Q: What does rev-vdW-DF2 give for the band of the O-H stretch of weakly hydrogen-bonded OH bonded to Ga (one mode per cell) at the reacting site after the step O-H* + MoO2Cl2 → O-MoO2Cl* + HCl on GaAs(110) with all Ga on-top sites singly occupied by OH and all As on-top sites by H (cell area 1.4 nm²) (remark: the product may have lower forms)?
A: The average interatomic distance in the bonds that stretch is 0.979 Å.

Task: estimate the HSE06-D3(BJ)//r2SCAN+rVV10 result for the reaction Ge-O-H* + GaMe3 → Ge-O-GaMe2* + CH4 (next cycle's ligand exchange; following O-H* + GeCl4 → O-GeCl3* + HCl and then O-GeCl3* + H2O → O-GeCl2(OH)* + HCl and then O-GeCl2(OH)* + H2O → O-GeCl(OH)2* + HCl and then O-GeCl(OH)2* + H2O → O-Ge(OH)3* + HCl; the grafted Ge is bonded to one O of the surface) on (101) surface of α-cristobalite SiO₂ with 4.9 Q³ silanols per nm² (1.63 nm² supercell) (remark: not checked against measurements).
Answer: initial-state adsorption energy ΔE_ads (negative if energetically favourable) -0.83 eV, net energy change from isolated reactants to isolated products -1.33 eV, E(separated products) − E(separated reactants) at the best site found -1.67 eV, reaction energy ΔE_r before product desorption, referenced to the separated reactants -1.56 eV and gaseous product desorption energy 0.22 eV

Task: estimate the ωB97M-V/SMD//B3LYP-D4 result for the second transition state in the aqueous cleavage of the Si-N bond of Si(SiH3)3-NHSiH3 (a cluster model of silicon-rich nitride) by water (3 further explicit waters, in pure water, associative path; at this point: Si-N breaks and H transfer).
Answer: Si–N(leaving group) Wiberg bond index 0.65, charge of the central Si in Knizia's intrinsic atomic orbital scheme 0.67 e and leaving N atom charge (IAO) -1.05 e

Task: estimate the HSE06 on r2SCAN geometries result for BP (space group F-43m) doped with 6.7×10²⁰ cm⁻³ Ge occupying 1.56% of the P sublattice (periodically repeated neutral dopants, lattice constants fixed at the undoped r2SCAN values, no SOC) (remark: not checked against measurements).
Answer: E_V − E_F 0.218 eV and depth of E_F below the CB edge 2.054 eV

Q: What does r²SCAN give for an H atom (neighbours In at 1.81 Å (which has 4 O), Zn at 1.94 Å (3 O), Zn at 2.20 Å (4 O); nearest O at 2.57 and 2.64 Å) at an O vacancy holding two H (charge +2; as one H on metal and a hydroxyl; the missing O was bonded to 1 In and 3 Zn; nearest metals In at 1.9 Å, Zn at 2.2 Å, Zn at 2.2 Å, Zn at 2.3 Å and In at 3.3 Å) in amorphous In-Zn oxide (In:Zn = 1:3) (remark: such values missed their lab check, which had only other elements; a learned potential made the glass)?
A: The ²H quadrupole coupling C_Q (eQV_zz/h) is 0.045 MHz and the η_Q is 0.52.

Q: What does harmonic transition-state theory on optB88-vdW//rev-vdW-DF2 give for the reaction Ir(hfac)(CO)2* + O* → Ir(CO)2* + CF3C(O)2CHC(CF3)O* on Ir(100) (hfac: hexafluoroacetylacetonate) (remark: the same calculation in rev-vdW-DF2 missed its lab check on barriers; only an estimate, as no saddle converged)?
A: The common logarithm of the rate constant of the forward reaction in s⁻¹ per site, at 200 °C and unit coverages is -4.0, the common logarithm of the rate constant of the forward reaction in s⁻¹ per site, at 300 °C and unit coverages is -1.1, the common logarithm of the rate constant of the forward reaction in s⁻¹ per site, at 400 °C and unit coverages is 1.0 and the log₁₀(k_−1/s⁻¹), reverse step, per site with θ = 1 for each reacting adsorbate, T = 300 °C is -1.0.

Task: estimate the r2SCAN+rVV10 result for a surface Cu atom (bonded to 8 Cu, and to O of the adsorbate; 0.1 Å above the adsorbate-free surface's top heavy atom; one of 2 alike) beside intact adsorbed acetylacetone (enol) on clean (100) surface of copper (coverage = 0.99/nm2).
Answer: shortest Cu-Cu bond distance 2.48 Å, longest Cu-Cu bond distance 2.67 Å and substrate–adsorbate bond distance d(Cu–O) 2.10 Å

Task: estimate the r2SCAN ΔSCF result for an O atom (bonded to 1 Hf at 2.06 Å, 2 Zr at 2.20 to 2.21 Å and 1 La at 2.59 Å; bonded to the added La; 3.7 Å into the orthorhombic Hf0.5Zr0.5O2 from the electrode's outer plane that the polarization points towards) at La on Hf's site (2.4 Å into the orthorhombic Hf0.5Zr0.5O2 from the electrode's outer plane that the polarization points towards) in a stack of o-phase Hf₀.₅Zr₀.₅O₂ with W(001) top and bottom electrodes (remark: atoms' shifts narrowly missed their lab check; one small model of the interface; the oxide's binding energies are probably too high).
Answer: O 1s CEBE (zero at E_F, scale calibrated to one measured line) 531.00 eV

Task: estimate the HSE06 on r2SCAN geometries result for an O atom (bonded to 2 In and 2 Ga; to 1 In and 2 Ga without the defect; 2.99 Å from the defect) at interstitial H (charge -1; as a hydroxyl; nearest metals Ga at 2.4 Å, Ga at 2.7 Å, In at 2.8 Å, In at 3.0 Å and Ga at 3.1 Å) in amorphous mixed oxide of indium, gallium and zinc in the atomic proportions 1:4:1 (remark: such values missed their lab check; a learned potential made the glass; metals trap two of the electrons, and in HSE06 such forms are almost never as stable as charge +1).
Answer: ¹⁷O quadrupole coupling constant (C_Q) 2.30 MHz

Task: estimate the r²SCAN result for an Y_{Zr}-C_{O} pair in ordered Hf₀.₅Zr₀.₅O₂ (Pc, no. 7) (polar orthorhombic phase, Hf and Zr in alternate (001) planes, charge +2, at a 4-fold site of O, C1 symmetry, local vibrational mode: the 2nd highest of 2, an asymmetric O-C-O stretch).
Answer: proportion of the vibrational mode's kinetic energy localised on the carbon of the defect 0.65, KE(O)/KE(mode) for O at 1.39 Å from defect C (higher ratio of 2 such atoms) 0.16 and proportion of the vibrational mode's kinetic energy carried by an O neighbour 1.39 Å away from the C of the defect (lesser share of 2 such neighbours) 0.16

Task: estimate the r2SCAN on r2SCAN+rVV10 geometries result for the reaction Si-O + HCl → Si-Cl + H-O of one molecule with one Si-O bond in a-Si₄O₅N₂ (at a typical Si–O–Si linkage of 117°, breaking bond 1.64 Å, target Si bonded to 3 O and 1 N, leaving O to 2 Si) (remark: barely checked against measurements; a learned potential made the glass; probably about 0.2 eV too low, to judge by coupled cluster on molecules).
Answer: transition-state energy relative to the gas-phase molecule and pristine glass 2.11 eV and E_a (from the molecule's lowest state next to the bond) 0.93 eV

Q: What does r²SCAN give for a Ga dangling bond (backed by three N) near the interface of SiO2 on the polar faces of GaN (0.7 Å into the GaN from interface 1, the Ga face, (0001), of GaN against SiO2, total charge 0, reaction: among the atoms of Ga-F + H2O, a step that breaks Ga-O, Ga-F and O-H and forms Ga-O, Ga-O and F-H) (remark: one path at one site in one model; a more direct path may be much lower; an end point may not be fully relaxed; may include a change elsewhere in the stack; the path dips below its end; not checked against measurements)?
A: The E_TS − E_FS is 0.07 eV.

Task: estimate the r2SCAN+rVV10 on rev-vdW-DF2 geometries result for an ordered monolayer of the thiol C11H25NS (R-SH → RS* + ½ H2, R = 11-aminoundecyl) on (111) face of bare aluminum (coverage 4.15 molecules nm⁻², 2 per surface cell) (remark: not checked against measurements; a thicker slab binds a little more weakly).
Answer: energy of reaction per attached molecule starting from the unfunctionalised substrate and the gas (negative if downhill) -2.09 eV

Task: estimate the HSE result for a V_{C}-Ge_{Si} pair in 4H-SiC (hexagonal Si site plus cubic (k) C site, M(q = +1) = 1 μ_B, M(q = 0) = 0 μ_B) (remark: such values missed their lab check).
Answer: structural relaxation energy of the q = +1 state from the atomic positions of the q = 0 state 0.67 eV, Huang–Rhys factor for lattice relaxation after the charge-state change 0 → +1, evaluated in charge state +1 18, effective phonon energy ħΩ in charge state +1, along the +1/0 configuration coordinate 35 meV, structural relaxation energy of the q = 0 state from the atomic positions of the q = +1 state 0.64 eV, Huang–Rhys factor for lattice relaxation after the charge-state change +1 → 0, evaluated in charge state 0 16 and effective phonon energy ħΩ in charge state 0, along the +1/0 configuration coordinate 37 meV

Task: estimate the HSE result for Nᵢ in bixbyite Sc₂O₃ (remark: a lower state may be missing; a further charge may be stable; this method missed its lab check).
Answer: most positive stable charge state 3 e

Task: estimate the r2SCAN with semicore states result for an O atom (bonded to 1 In and 2 Zn at 1.85 to 2.02 Å) in amorphous oxide of In and Zn in the atomic ratio 1:1 (quenched, defect-free, sample ID 6) (remark: such values missed their lab check; a learned potential made the glass).
Answer: ¹⁷O quadrupole coupling constant (C_Q) 4.89 MHz

Task: estimate the RPBE//rev-vdW-DF2 result for the reaction Si3H8* + Cl* → SiH3SiH2SiH2* + HCl* on Co/Si-terminated CoSi(100) precovered with 8.5 Cl per nm² (1.17 nm² cell) (remark: the surface itself rearranges; it may split as it lands; the layer rearranges into a higher form than its reference, and a lower one may exist; the barrier may be too high, as the path starts above the reactants' lowest state).
Answer: ΔE‡ from the separately adsorbed reactants 2.91 eV

Task: estimate the ωB97M-V/C-PCM//B3LYP-D4 result for the aqueous cleavage of the Si-Cl bond of Si(SiH3)3-Cl (a cluster model of silicon after a halogen's etch) by HO2⁻ (keeping its O-O bond) (plus 3 explicit H2O, etchant conc. 1 M, proceeding associatively on a path other than the lowest found) (remark: this method missed its lab check; rough, as a constrained structure stands in for a saddle).
Answer: largest free energy barrier at 25 °C measured from the reactants or any preceding minimum 28.5 kJ/mol

Q: What does HSE give for an Al vacancy near the interface of Si3N4 on the polar faces of Al0.25Ga0.75N (5.8 Å into the Al0.25Ga0.75N from interface 1, the metal face, (0001), of Al0.25Ga0.75N against Si3N4, at a site bonded to 4 N) (remark: one site in one model; the defect moves or rebonds away from this site)?
A: The net spin magnetic moment in charge state +4 is 1 μB, the R_min(N-N) across the vacancy (charge +4) is 1.26 Å and the largest local magnetic moment by Hirshfeld analysis, on N, charge state +4 is 0.74 μB.

Task: estimate the r²SCAN result for Siᵢ in ordered Mg₀.₂₅Zn₀.₇₅Se (P4̄3m, no. 215) (ordered alloy) (remark: the spin is unsure; a lower state may be missing; the guest may have taken a host atom's site).
Answer: N_unpaired (q = +4) 0.0

Q: What does r²SCAN give for an H atom (neighbours Zn at 1.62 Å (which has 3 O), In at 2.07 Å (6 O); nearest O at 2.42 and 2.54 Å) at an O vacancy holding two H (charge 0; as two H on metals; the missing O was bonded to 1 In and 2 Zn; nearest metals Zn at 2.0 Å, In at 2.0 Å, Zn at 2.3 Å, In at 3.2 Å and Ga at 3.5 Å) in amorphous In-Ga-Zn oxide (In:Ga:Zn = 3:1:2) (remark: such values missed their lab check, which had only other elements; a learned potential made the glass)?
A: The ²H quadrupole coupling C_Q (eQV_zz/h) is 0.054 MHz and the η_Q is 0.46.

Q: What does DD-r2SCAN give for As_{O} in α-Al₂O₃ (R3̄c, no. 167) (μ_tot(q = 0) = 1 μB, μ_tot(q = -1) = 0 μB) (remark: such barriers missed their lab check, and real ones can be far lower)?
A: The classical electron-capture energy barrier from the crossing of the configuration-coordinate curves, initial charge 0 is 2.09 eV and the Marcus barrier for conduction-band electron capture by the 0 charge state is 2.09 eV.

Task: estimate the HSE result for C migration by the vacancy mechanism in wurtzite BeO (P63mc) (path: the lowest for long-range travel within one plane, on O's site, paired with a vacancy of O, charge -2) (remark: a rival form or path lies close; not checked against measurements).
Answer: volume of migration, defined as +∂E_m/∂p 6.4 Å^3, ∂E_m/∂ε_biax in the (001) plane, tensile strain positive -165 meV/%, (∂E_m/∂ε)_min over orientations, uniaxial stress along [100], tension positive -146 meV/% and upper limit over orientations of the slope of hopping barrier versus tensile strain, uniaxial loading along [100] 0 meV/%

Task: estimate the r2SCAN+rVV10 result for the layered Ruddlesden-Popper perovskite Sr₄Hf₃O₁₀ ((001)-oriented film under +2% biaxial strain, space group P21/c) (remark: not checked against measurements; the Ruddlesden-Popper cell can't hold tilts that may lower it).
Answer: mean distance between strontium and its coordinating neighbours 2.681 Å, shortest nearest-neighbour bond length at Sr sites 2.406 Å, Sr effective coordination number 7.5, maximum atomic displacement of Sr relative to its ideal position 0.14 Å, mean distance between hafnium and its coordinating neighbours 2.090 Å and shortest nearest-neighbour bond length at Hf sites 2.050 Å

Task: estimate the CCSD(T)//ωB97X-D3(BJ) result for the gas-phase dissociation GaBr3(NCMe) → GaBr2(NCMe) + Br (NCMe: acetonitrile) (remark: not checked against measurements).
Answer: BDE at 0 K 3.80 eV

Task: estimate the GGA-PBEsol result for the A step, running along a close-packed direction and exposing a square microfacet, on Ti-terminated (111) terraces of TiN (Fm3̄m, no. 225) (unreconstructed, one layer high, from the vicinal (335) surface with terraces 9.5 Å wide, second lowest-energy edge termination in PBEsol at midway chemical potentials, whose least coordinated atom is Ti with 3 neighbours, with 0.33 more N atoms per period than the crystal and its terraces would have, mean over the Ti atoms with 3 neighbours within 2.53 Å).
Answer: atomic shift from the bulk-truncated position perpendicular to the vicinal plane (positive toward the vacuum) -0.13 Å, average bond length change relative to bulk -4.5 % and centre of gravity of the occupied d states referenced to the Fermi energy -2.56 eV

Task: estimate the r²SCAN result for O on P's site next to O on P's site in zinc-blende InP (F-43m) (charge 0).
Answer: In Bader charge (one atom, 1.0 Å from the defect center) 0.59 e, average Bader charge of 4 In atoms 3.1 Å from the defect center 0.99 e, average Bader charge of 2 P atoms 3.6 Å from the defect center -0.84 e, average Bader charge of 2 In atoms 4.4 Å from the defect center 1.00 e, average Bader charge of 4 P atoms 5.4 Å from the defect center -0.83 e and P Bader charge (one atom, 5.5 Å from the defect center) -0.83 e

Q: What does HSE give for C on S's site next to Re on Mo's site in 2H-MoS2 (P63/mmc) (2H polytype, at the measured lattice, charge -1, Cs symmetry)?
A: The C-Re bond distance at the defect site is 1.954 Å.

Task: estimate the r²SCAN result for F at a vacancy trap on the W sublattice of WC (P6̄m2, no. 187) (fluorine with 2 W and 6 C in its coordination shell).
Answer: F Bader charge -0.68 e and F Bader volume 8.1 Å^3

Q: What does r²SCAN give for Re_{Al} in Ta₂AlC (P6₃/mmc, no. 194)?
A: The magnetic moment on the Re atom is 0 μB, the Ω_rel is 1.4 Å^3, the shortest rhenium-tantalum distance is 2.84 Å and the shortest rhenium-aluminum distance is 2.98 Å.

Q: What does B3LYP-D4/C-PCM give for the aqueous cleavage of the Si-N bond of Si(CH2SiH3)(OH)2-NHSiH3 (a cluster model of SiCN) by two HF (3 further explicit waters, etchant at 1 mol/L, its parts already together, associative path) (remark: this method missed its lab check; ωB97M-V's Si-N barriers are far below those from measured etch rates)?
A: The G(top) − G(bottom) at 25 °C for the two points that set the ωB97M-V barrier is 40.6 kJ/mol.

Q: What does HSE give for an C atom in an interstitial position near the boundary between nitrided SiO₂ and 4H-SiC polar faces (5.9 Å into the 4H-SiC from interface 1, the Si face, (0001), of 4H-SiC against nitrided SiO2, bonded to 1 C + 2 Si at charge +2, bonded to 1 C + 3 Si at charge -2) (remark: one site in one model; this method missed its lab check)?
A: The +2/+1 CTL referenced to the 4H-SiC VBM is 0.93 eV, the energy of the 4H-SiC CBM above the +2/+1 transition level is 2.20 eV, the ε(+2/+1) − E_VBM, a-SiO₂ is 3.42 eV, the trap level (+2/+1) below E_C of a-SiO₂ is 4.05 eV, the +1/0 CTL referenced to the 4H-SiC VBM is 1.63 eV and the energy of the 4H-SiC CBM above the +1/0 transition level is 1.50 eV.